Simulation summary

Compound  Case  Functional  Remark  Core-level Zn 2p3/2 binding energy (from the vacuum level of the adsorbate-free surface, calibrated to one measured line) [eV]
bare amorphous InGaZnO4  surface Zn atom (bonded to 3 O, and to O of the adsorbate; 1.6 Å below the adsorbate-free surface's top heavy atom) beside intact adsorbed CoCp(CO)2, coverage 0.86 per nm²  PBEsol ΔSCF on r²SCAN+rVV10 geometries  its lab check passed, but had no case like this; one small patch, and a learned potential made the glass; its calibration, in a metal, may not carry over; a bond of the surface opens  1027.24